DFT (r2SCAN) run on InPd₆Zr₃ in P4/mmm finished: net moment = 0.00 μB per atom
DFT (r2SCAN) run on Cs2HfO3 in Cmcm finished: energy of formation = -2.70 eV per atom
DFT-PBEsol run on α-quartz silica finished: energy of formation = -2.85 eV per atom [experimental value: formation enthalpy = -910.7 kJ/mol, or -3.1463 eV/atom (α-quartz, 298 K)]
DFT (r2SCAN) run on praseodymium borate in Pnma finished: energy of formation = -3.28 eV per atom
DFT (r2SCAN) run on SrHfN2 in Pna21 finished: shear modulus = 37 GPa, Young's modulus = 98 GPa
an estimate of Ce³⁺'s light (r2SCAN+U ΔSCF and a learned potential's force constants, scaled to measurement) run on BaCa₂N₆Si₂Sr₂ in C2/c finished: estimated energy of Ce³⁺'s 5d-4f emission = 0.91 eV
DFT (LDA) run on lanthanum pentanickel(303̄1) surface in P6/mmm finished: surface energy = 2.15 J/m²
DFT (r2SCAN) run on GeLa₃Te₂ in I4/mmm finished: shear modulus = 30 GPa, Young's modulus = 77 GPa
r2SCAN+rVV10 run on Cd4ZnSe5 in R3m, neutral Cd vacancy, Cd-rich finished: defect formation energy = 3.50 eV
hybrid DFT (HSE06) run on BeCN₂Si₂ in Cmc2₁ finished: net moment = 0.00 μB per atom
DFT (r2SCAN) run on Tc3Ge in P63/mmc finished: calculated band gap = 0.00 eV
DFT-PBEsol run on LiPt₂Ti in Fm3̄m finished: density = 13.14 g/cm³, energy above competing phases = 46 meV/atom, states at Fermi level = 0.67 per eV per atom